First-principles data

Compound & Space group & System & Method & Result \\
\hline
trigonal GaAlPAs & P3m1, no. 156 & +3% biaxial strain in the (0001) plane & GGA-PBEsol & unit-cell edge length a 4.040 Å; lattice constant c 6.375 Å; crystal density 3.734 g/cm³; average nearest-neighbour interatomic distance 2.416 Å; smallest first-neighbour distance of aluminum 2.434 Å; maximum distance from Al to its first-shell neighbors 2.474 Å \\
monoclinic Mg$_{2}$CdZnTe$_{4}$ & Cm, no. 8 & -1.5% uniaxial strain along [001] & HSE & unit-cell edge length a 16.77 Å; b-axis lattice constant 4.551 Å; lattice constant c 7.725 Å; crystal density 4.676 g/cm³; average nearest-neighbour interatomic distance 2.732 Å; smallest first-neighbour distance of tellurium 2.673 Å \\
orthorhombic Ba$_{3}$SiCl$_{2}$ & Immm, no. 71 & - & r²SCAN & unit-cell edge length a 4.796 Å; b-axis lattice constant 6.558 Å; lattice constant c 13.87 Å; crystal density 3.889 g/cm³; average nearest-neighbour interatomic distance 3.258 Å \\
orthorhombic InBi$_{2}$S$_{4}$ & Pbam, no. 55 & - & GGA-PBEsol & unit-cell edge length a 7.182 Å; b-axis lattice constant 11.92 Å; lattice constant c 3.850 Å; crystal density 6.658 g/cm³; average nearest-neighbour interatomic distance 2.673 Å \\